Computed values

compound & symmetry & system & method & remark & result \\
\hline
SiO2-covered 4H-SiC(11-20) & - & Si atom (bonded to 3 O at 1.61 to 1.67 Å and 1 Si at 2.37 Å; 1.1 Å from the defect's centre; 2.1 Å into the amorphous SiO2 from the interface) at an O vacancy (charge -2; 2.0 Å into the amorphous SiO2 from the interface) in a stack & r2SCAN ΔSCF on HSE06 geometries & atoms' shifts narrowly missed their lab check; one small model of the interface; its carriers may lie in a trap of the stack's own; the defect has rebonded away from its first site; the frozen core made Si's shifts 12% too large in test molecules; not converged with the cell's size & Si 2p CLS vs. the same atom with the defect absent -2.76 eV \\
gaseous BMe3(OMe2)⁺ & - & doublet, cation of: (dimethyl ether)trimethylboron & ωB97X-D3(BJ) & - & maximum C-B-O angle 115 ° \\
intact Si-Si bond near the interface of SiO2 atop strain-relaxed Si0.25Ge0.75(001) & - & 0.7 Å into the Si0.25Ge0.75 from interface 2, total charge 0, reaction: Si-Si + NH3 → Si-NH2 + H-Si & DFT-HSE06 & one path at one site in one model; an end point may not be fully relaxed; the path dips below its start; not checked against measurements & reaction energy, ΔE -0.20 eV \\
pristine GaAs (110) facet & - & Cl atom (in Cl5Si2; bonded to Si; one of 5 alike) of reacted Si2Cl6 (split into Cl5Si2 (on As) and Cl (on Ga)), coverage 0.74 per nm² & r2SCAN+rVV10 & other products may be lower & length of the Cl–Si bond 2.03 Å; vertical offset Δz from the highest non-H atom of the pre-adsorption surface 3.9 Å \\
reaction EtCpH* → (EtCp)* + H* on Al-terminated Ni2Al3(10-11) & - & EtCpH: 1-ethylcyclopentadiene & RPBE//rev-vdW-DF2 & - & barrier height from the adsorbed reactant to the transition state 0.48 eV; apparent activation barrier, referenced to the gas-phase reactant -0.26 eV \\
amorphous In-Ga-Zn-O (In:Ga:Zn = 4:1:1) & - & O atom (bonded to 4 In; 3.61 Å from the defect) at an O vacancy holding one H (charge -1; as H on metal; the missing O was bonded to 4 In; nearest metals In at 1.9 Å, In at 1.9 Å, In at 2.2 Å, In at 2.7 Å and In at 3.9 Å) & HSE06 on r2SCAN geometries & such values missed their lab check; a learned potential made the glass; it may ionize in a larger cell; metals trap two of the electrons, and in HSE06 such forms are almost never as stable as charge +1 & ¹⁷O C_Q 1.85 MHz \\
fluorinated monoclinic ZrO2(-111), with 18.0 F per nm² & - & ligand transfer F* + BBr3 → Br* + BFBr2, which hands Br to a top Zr atom (originally bonded to 5 F and 3 O), 1.33 nm² cell & transition-state theory on RPBE//r2SCAN+rVV10 & r2SCAN+rVV10 missed its lab check on barriers; a higher saddle may lie on the way; the starting site has a lower form; the surface is metastable, as it has a lower form; this method's largest rise lies between other states & log10 of the rate per empty site in s⁻¹ for gas-phase reactant at 1 Torr crossing the barrier at 150 °C -17.3; log10 of the rate per empty site in s⁻¹ for gas-phase reactant at 1 Torr crossing the barrier at 250 °C -13.8; log10 of the rate per empty site in s⁻¹ for gas-phase reactant at 1 Torr crossing the barrier at 350 °C -11.4 \\
HCHO(ads) → HCO(ads) + H(ads) on Me-amd-precovered (3.1 nm⁻²) Ru(0001) & - & 1.59 nm² cell, Me-amd: N,N'-dimethylacetamidinate & harmonic transition-state theory on r2SCAN+rVV10//rev-vdW-DF2 & the same calculation in rev-vdW-DF2 missed its lab check on clean surfaces' barriers; any barrier to entering the layer is left out & log10 of the reactive sticking probability at 300 °C, assuming no blocking by the layer 0.0 \\
Au(111) at zero adsorbate coverage & - & etch step CH3Cl(g) → CH3 (on 1 Au) + Cl (on 3 Au) (CH3Cl breaking its C-Cl bond), 1.16 nm² cell & rev-vdW-DF2//r2SCAN+rVV10 & not checked against measurements & ΔE‡ relative to the adsorbed state 1.55 eV; ΔE_TS (relative to the separated reactants) 1.25 eV; energy barrier for the back reaction 1.38 eV; overall activation energy, taken as the largest climb from any state to a later one 1.55 eV \\
fluorinated MgO(111), with 13.1 bridging F per nm², after adsorbing 6.6 HF per nm² & - & 0.92 nm² cell & r2SCAN+rVV10 & a rebuilt layer, which a real surface needn't reach; from a provisional projection & mean F-Mg ICOHP for added F bonded to 2 Mg -1.46 eV; avg. F-Mg bond order from ICOBI, added F on 2 Mg 0.13 \\
PSG with a cation fraction P/(P + Si) of 1/9 (model Si32P4O74) & - & reaction Si-O + H2S → Si-SH + H-O of one molecule with one Si-O bond, at one 1.62 Å bond picked as typical, with the attacked Si bonded to 4 O, and the leaving O to 2 Si at an angle of 141° to the bond & PBE0-D3(BJ) on r2SCAN+rVV10 geometries & barely checked against measurements; the glass is a bond-switching model; other bonds change too; probably about 0.2 eV too low, to judge by coupled cluster on molecules & relative TS energy ΔE_TS (w.r.t. the gas-phase reactant and guest-free glass) 2.37 eV; E_act with respect to the molecule's most favorable state next to the bond 1.97 eV \\
adsorbate-free Mo (110) facet & - & C atom (bonded to 3 H and C; C-C 1.51 Å; one of 3 alike) of intact adsorbed Hf(OEt)4, coverage 0.65 per nm² & r2SCAN ΔSCF on r2SCAN+rVV10 geometries & not checked against measurements; a charge-transfer final state, so the main line may lie higher & core-level C 1s binding-energy shift (relative to C bonded to 3 H and C in gaseous Hf(OEt)4, after adding the adsorbate-free surface's work function) -0.36 eV; final-state (screening) part of the C 1s shift (relative to C bonded to 3 H and C in gaseous Hf(OEt)4, after adding the adsorbate-free surface's work function) -1.60 eV \\
amorphous In-Ga-Zn oxide (In:Ga:Zn = 2:1:3) & - & In atom (bonded to 6 O; 2.53 Å from the defect) at interstitial H (charge +1; as a hydroxyl; nearest metals Zn at 2.4 Å, Zn at 2.4 Å, In at 2.5 Å, In at 2.6 Å and In at 2.7 Å) & DFT-r2SCAN & such values missed their lab check, which had only other elements; a learned potential made the glass; the sign means little, as η is near 1 & quadrupole coupling constant C_Q of ¹¹⁵In -160 MHz; EFG asymmetry parameter η 0.97 \\
TaC & Fm-3m & Re migration by the interstitial mechanism & DFT-r2SCAN & - & Bader charge on Re in the most stable configuration 0.37 e; local magnetic moment on Re in the most stable configuration 0 μB; relaxation volume in the lowest-energy state 27.0 Å^3; shortest Re-C distance in the lowest-energy state 1.97 Å; shortest Re-Ta distance in the lowest-energy state 2.25 Å \\
SiF2N(CH3)2 adsorbed on Si-terminated ZrSi2(021) (axes c < a < b) & - & - & optB88-vdW//rev-vdW-DF2 & the same calculation in rev-vdW-DF2 missed its lab check & ΔE_f (references: CH4(g), NH3(g), SiH4(g), HF(g), H2(g)) -2.49 eV \\
quartz (silicon dioxide) & P3221 & Ga–Sn complex (Ga(Si)–Sn(Si)), charge 0, spin 1/2, about C1 symmetry, nucleus: O with 1 Si at 1.60 Å and 1 Ga at 1.78 Å, 2.68 Å from the atom with the most spin & DD-PBE0 on HSE06 geometries & - & Fermi contact hyperfine coupling a_iso of ¹⁷O -10.2 MHz; electron–nuclear dipolar coupling constant T for ¹⁷O (A∥ = A_iso + 2T) -5.80 MHz; nuclear quadrupole coupling constant of ¹⁷O -4.86 MHz; Voronoi atomic spin population ρ 0.029 electrons \\